Simulation summary

Compound; Space group; System; Method; Surface energy [J/m2]
CuCaSrSi₃; Fmmm; (111) surface, 2 Si termination above SrCa; r2SCAN; 1.1
GaCo₄Mn₂Si; R3̄m; (112̄0) surface, GaCo4Mn2Si termination above GaCo4Mn2Si; r2SCAN; 2.2
BiTiZr; I4/mmm; (110) surface, half a plane of Ti termination above ZrBi; r2SCAN; 1.1
InZn₂Ca; Pmma; (100) surface, half a plane of Zn termination above CaZnIn; r2SCAN; 0.9
Nd3Pt7Sb4; C2/m; (100) surface, ending in NdPtSb over Sb; r2SCAN; 0.7
Ag₂GeTe₃; Cmc2₁; (110) surface, GeTe₂ termination above Ag; r2SCAN+rVV10; 0.3
Zr5AgSb3; P63/mcm; (10-10) surface, ending in Sb over Zr; r2SCAN; 1.2
Ni₈Co; I4/mmm; (100) surface, 3 Ni termination above CoNi₂; r2SCAN; 2.5
YPd2Ge; Pnma; (101) surface, ending in Y over Y and Pd2Ge; r2SCAN; 1.3
monoclinic copper niobate; -; (010) surface, half a plane of Cu termination above O, O, Nb, O, O, Nb, O, O and Cu; r2SCAN; 0.9
Ru₂CeSi₂; I4/mmm; (103) surface, Ru termination above Si; r2SCAN; 1.7
BaIn2; Imma; (110) surface, ending in In over Ba; r2SCAN; 0.8
double perovskite SmSr₂SbO₆; -; (010) surface, O termination above O and SrO; r2SCAN; 1.3
C₂₆H₂₀N₄O₁₈Tb₂; P1̄; (101̄) surface, H (out of CH) termination above 2 H (out of CH₂O), O, half a plane of C₂H₂O₂, CO (out of CH₂O), C (out of CH) and C₂H; r2SCAN+rVV10; 0.3
NiCoGd₃; C2/m; (100) surface, Ni termination above Gd; r2SCAN; 1.2
CuNa₂F₄; P2₁/c; (111̄) surface, NaF termination above F, F, NaF and 2 Cu; r2SCAN; 0.4
GaSc₃O₆; R3̄; (145̄0) surface, O termination above Sc₃O₅; r2SCAN; 1.7
α-ZnP2O6; C2/c; (110) surface, ending in O over P; r2SCAN; 0.6
Ru₆WSc₅; Cmmm; (100) surface, Ru6WSc5 termination above Ru6WSc5; r2SCAN; 2.3
wurtzite-stannite CZGS; -; (110) surface, ZnS termination above CuS; r2SCAN; 0.3
SrMnSbF; P4/nmm; (100) surface, ending in SrMnSbF over SrMnSbF; r2SCAN; 0.8
BaNO₃Cl; Pnma; (001) surface, O termination above N; r2SCAN; 0.3
NbRh2; Cmmm; (010) surface, ending in half a plane of Rh over Nb; r2SCAN; 2.8
Ta₄Sr₅O₁₅; P3̄c1; (0001) surface, Sr termination above 3 O; r2SCAN; 0.8
kappa-Mo₄Zr₉B; -; (101̄0) surface, 2 Zr termination above 2 Zr and B; r2SCAN; 2.0
Ni₁₂CaB₆; R3̄m; (101̄1) surface, half a plane of Ca termination above 2 Ni; r2SCAN; 2.2
PtPdSr; Imma; (101) surface, half a plane of Pt termination above Sr; r2SCAN; 1.1
Pd₄B; C2/c; (110) surface, Pd termination above Pd, Pd and B; r2SCAN; 1.6
Cr₂VC₂; Cmcm; (130) surface, V termination above C; r2SCAN; 2.0
copper indium sulfide (CuInS₂); Pna2₁; (110) surface, CuS termination above S; r2SCAN; 0.6
zinc azide (Zn(N₃)₂); C2; (201̄) surface, half a plane of N termination above N; r2SCAN; 0.3
TaMg₂N₃; Cmc2₁; (010) surface, TaMg2N3 termination above TaMg2N3; r2SCAN; 1.9